Computed values

| compound | space group | case | functional | remark | result |
|---|---|---|---|---|---|
| GaAl3P4 | P-43m | interstitial Cr, an ordered alloy | r²SCAN with HSE06 band edges | a lower state may be missing; a charge may not be stable; such peaks were too low in GaN | emission peak energy for radiative electron capture in charge state +2 1.93 eV |
| zircon (ZrSiO4) | - | W on the Si site | r²SCAN with HSE06 band edges | such peaks were too low in GaN | emission maximum assuming radiative hole capture by a center of charge +1 2.16 eV |